When Gd_{Mn} (q = 0) in orthorhombic GdMnGe2O7 [Cmme] (relative to the pure elements, supercell of 44 atoms) is calculated with r2SCAN meta-GGA (remark: doubtful: it includes the strain energy of another functional's geometry), the formation enthalpy is -3.01 eV.